[rev-vdW-DF2] α-cristobalite SiO2(101) surface with 4.9 single silanol groups per nm², band of the O-H stretch of hydrogen-bonded OH bonded to La and Si (one mode per cell) at the reacting site after the step La-O-H* + HfCl4 → La-O-HfCl3* + HCl (earlier: LaCp3 binds at O-H and loses Cp as CpH, then H2O replaces the grafted group's Cp with OH, releasing CpH (twice)), A_cell = 1.6 nm² (remark: the product may have lower forms): mean length of the stretching bonds = 1.011 Å
[DFT-PBEsol] Si(100)-(2×1), with one NH2 and one H on each dimer, and every NH2 on the same side of the row, band of the symmetric Si-N stretch of NH bonded to two Si (mixed with the rock of CH3 bonded to Si; Si-C stretch of CH3 bonded to Si; one mode per cell) at the reacting site after the step N-H* + SiMe3(NMe2) → N-SiMe3* + HNMe2, 1.2 nm² cell (remark: the product may have lower forms): mean length of the stretching bonds = 1.738 Å